ordered Ga0.8Al0.2P (space group Cm) ((001) biaxial strain, ε = -1%) was studied in PBE, where its harmonic mean of the directional hole effective masses equals 0.236 mₑ, its strain energy E_s equals 2.177 meV per atom and its average in-plane stress (tensile positive) equals -1.576 GPa.